First-principles data

r2SCAN+rVV10 predicts that GaCl [C2/m] has an energy above the convex hull of 44 meV/atom, a cohesion energy of 3.07 eV atom⁻¹ and a density ρ of 3.29 g/cm3.